Computed values

[rSCAN] AlGa3NPAs2 (Cm) (remark: doubtful: it includes the strain energy of another functional's geometry): mixing energy relative to Ga4NPAs2 and Al4NPAs2 in the I-42m structure = -1.096 meV atom⁻¹